First-principles data

Within HSE06, the (Liᵢ–Ti_Hf) defect complex in monoclinic HfO₂ (lowest-energy structure taken separately for each charge) (remark: not checked against measurements) is found to have a relaxation volume (charge -1, Fermi level at the valence band top) of 3.2 Å³ and a relaxation volume (charge -1, Fermi level at the conduction band bottom) of 3.2 Å³.
An Auᵢ center in theta-Al₂O₃ [C2/m] (ground-state configuration along the migration path) was studied in HSE06 (remark: a rival form or path lies close; not checked against measurements), where its relaxation volume (charge +1, Fermi level at the valence band top) equals 20.1 Å³ and its relaxation volume (charge +1, Fermi level at the conduction band bottom) equals 27.3 Å³.
Within r2SCAN, the (Fᵢ–Ga_Si) defect complex in 4H-SiC (lowest-energy structure taken separately for each charge) (remark: the pair may not be bound; not checked against measurements) is found to have a relaxation volume (charge -2, Fermi level at the valence band top) of 13.6 Å³, a relaxation volume (charge -2, Fermi level at the conduction band bottom) of 12.8 Å³, a slope of the formation energy with tensile biaxial strain in the (001) plane (charge -2, Fermi level at the valence band top) of -284 meV/%, a slope of the formation energy with tensile strain under uniaxial stress along [100] (charge -2, Fermi level at the valence band top, minimum over orientations) of -124 meV/% and a slope of the formation energy with tensile strain under uniaxial stress along [100] (charge -2, Fermi level at the valence band top, maximum over orientations) of -109 meV/%.
Pt on Si's site next to interstitial O in diamond cubic Si [Fd-3m] (in its lowest form at each charge) was studied in HSE06, where its relaxation volume (charge -1, Fermi level at the valence band top) equals 10.2 Å³, its relaxation volume (charge -1, Fermi level at the conduction band bottom) equals 13.0 Å³, its slope of the formation energy with tensile biaxial strain in the (001) plane (charge -1, Fermi level at the valence band top, minimum over orientations) equals -127 meV/%, its slope of the formation energy with tensile biaxial strain in the (001) plane (charge -1, Fermi level at the valence band top, maximum over orientations) equals 18 meV/%, its slope of the formation energy with tensile strain under uniaxial stress along [110] (charge -1, Fermi level at the valence band top, minimum over orientations) equals -139 meV/% and its slope of the formation energy with tensile strain under uniaxial stress along [110] (charge -1, Fermi level at the valence band top, maximum over orientations) equals 22 meV/%.